When the band of the rock of CH3 bonded to N (mixed with the rock of CH3 bonded to C; the lower in wavenumber of 2 such; 3 modes per cell) at the reacting site before the step O-H* + (O)2Hf(NEtMe)2* → (O)3Hf(NEtMe)* + HNEtMe (earlier: Hf(NEtMe)4 binds at O-H and loses NEtMe as HNEtMe, then the grafted group loses NEtMe as HNEtMe to another O-H) on a-SiO2 with 4.1 surface OH sites per nm² (slab model with a cell area of 1.5 nm²) is calculated with r²SCAN+rVV10 (remark: one small patch, and a learned potential made the glass), the proportion of the band due to the named motion is 51 %.